Compound, Symmetry, Case, Functional, Remark, Result
isolated Y adatom on a 1T-SnS₂ monolayer, -, -, transition-state theory on r2SCAN+rVV10, "this method missed its lab check on barriers; the search for paths was incomplete; may depend on the cell and k-mesh; the prefactor is assumed, and may be tenfold off", hopping rate per path in the easiest direction at 25 °C 2.8e-05 s⁻¹; hopping rate per path in the easiest direction at 100 °C 0.11 s⁻¹; hopping rate per path in the easiest direction at 250 °C 1400 s⁻¹; hopping rate per path in the easiest direction at 400 °C 290000 s⁻¹
inward diffusion of N at the Al-terminated Al3Ti(110) surface, -, "1.4 N atoms/nm², from its most stable site up to 2.15 Å deep to that 2.15 to 5 Å deep", rev-vdW-DF2, not checked against measurements, overall activation energy (no ZPE) 1.57 eV; zero-point energy correction to the barrier -0.01 eV; kinetic prefactor (300 °C) 5.2e+12 s⁻¹
the reaction CF3C(O)CCOH* → CF3C(O)CCO* + H* on Rh(100), -, -, RPBE//rev-vdW-DF2, -, activation energy from the adsorbed reactant 1.27 eV; ETS − E(gas-phase reactant) -1.56 eV
ZrF₄* ⟶ ZrF₃* + F* on the Si-terminated ZrSi₂(021) surface (c < a < b), -, -, harmonic transition-state theory on RPBE//rev-vdW-DF2, "an earlier saddle may be higher; only an estimate, as no saddle converged; the reactant is unbound in this method, so this means little", log₁₀ of the forward rate constant kf (s⁻¹) at 200 °C 13.0; log₁₀ of the forward rate constant kf (s⁻¹) at 300 °C 13.1; log₁₀ of the forward rate constant kf (s⁻¹) at 400 °C 13.1
β-gallium sesquioxide, C2/m, "Fe-Ge pair (FeGa–GeGa), charge +1, spin 5/2, on the Ga site with 4 O at a mean 1.84 Å and the Ga site with 6 O at a mean 2.00 Å, about C1 symmetry, nucleus: Ge with 4 O at 1.75 to 1.77 Å, part of the defect, 3.51 Å from the atom with the most spin", DD-PBE0 on HSE06 geometries, "the sign means little, as η is near 1", germanium-73 quadrupole coupling constant (QCC) 19.4 MHz
"thermal ALD of Mo2N on Mo/N-terminated β-Mo2N(001) from Mo((CH3)3CN)2(N(CH3)2)2, then NH3, then H2", -, "doses: 10 Pa for 2 s then 100 Pa for 10 s then 100 Pa for 10 s, with 5 s purges", a mean-field microkinetic model on RPBE//rev-vdW-DF2 (worse than guessing on published processes), "this model missed its lab check; the model lacks some of a nitride's states, so a lack of growth may be false; the model has no sink for the precursor's carbon, so any that stays limits growth; saturation is unsure, as dense layers rebuild the surface; no growth of Mo2N; that may be false, as this functional puts deposition too far uphill", net number of Mo atoms deposited per unit area per cycle at 100 °C 0.00 atoms/nm²; net number of N atoms deposited per unit area per cycle at 100 °C 0.00 atoms/nm²; net number of Mo atoms deposited per unit area per cycle at 200 °C 0.00 atoms/nm²; net number of N atoms deposited per unit area per cycle at 200 °C 0.00 atoms/nm²; net number of Mo atoms deposited per unit area per cycle at 300 °C 0.00 atoms/nm²; net number of N atoms deposited per unit area per cycle at 300 °C 0.017 atoms/nm²
baddeleyite-type hafnium(IV) oxide, -, "Sr-Ta pair (SrHf–TaHf), charge -2, spin 1/2, about C1 symmetry, nucleus: Ta with 7 O at 1.94 to 2.29 Å, part of the defect and with the most spin", HSE06, "transition-metal guests' couplings missed their lab check; the orbital term is left out, and may be large; the isotropic part lacks core polarization; in a test radical the isotropic part was over 25% off the all-electron value", anisotropic hf constant b(¹⁸¹Ta) (defined by A∥ = a + 2b) -71.5 MHz
added boron atom in amorphous Ta₃₆Si₁₄N₅₀, -, "in one cell, at the highest saddle of the easiest endless path, with nearby atoms N 1.87, Si 1.96, Ta 2.07, Ta 2.11, Ta 2.19 Å away, without zero-point energy", RPBE on rescaled r2SCAN geometries, not checked against measurements; for H in metallic glasses such barriers are mostly above the measured ones; a learned potential made the glass, E_perm per atom vs. α-rhombohedral B 1.92 eV; diffusion activation energy ED 1.86 eV
amorphous 5:1:3 indium-gallium-zinc oxide, -, "In atom (bonded to 6 O; 3.45 Å from the defect) at an O vacancy holding two H (charge +2; as one H on metal and a hydroxyl; the missing O was bonded to 2 In, 1 Ga and 1 Zn; nearest metals In at 2.2 Å, Zn at 2.2 Å, In at 2.3 Å, Ga at 2.3 Å and In at 3.4 Å)", LAK on r2SCAN geometries, "such values missed their lab check, which had only other elements; a learned potential made the glass; the sign means little, as η is near 1", ¹¹⁵In quadrupole coupling C_Q (eQV_zz/h) 172 MHz
rhenium (Re), P6₃/mmc, substitutional Cr impurity (CrRe), PBEsol on r2SCAN geometries, -, μ(Cr) 0 μ_B
bare Ta(110), -, "F atom (bonded to 3 Ta of the surface; one of 2 alike) of reacted XeF2 (split into Xe (with no bond to the surface) and 2 × F (on Ta)), coverage 0.81 per nm²", r2SCAN+rVV10, other products may be lower, smallest r(F–Ta) to a substrate atom 2.19 Å; maximum F–Ta bond distance to the substrate 2.31 Å; Δz above the uppermost heavy atom of the adsorbate-free surface 1.4 Å
single Fe atom on free-standing monolayer 1H-WS₂ with one S of the top layer substituted by O, -, -, r2SCAN+rVV10, this method missed its lab check; the path crosses beside the opening, "relative energy of the permeation transition state (reference: isolated atom) 0.80 eV; formation energy of the pass-through transition state, referenced to bulk Fe 5.69 eV; transition-state energy for passing through the sheet, relative to an adatom on the pristine sheet 2.46 eV"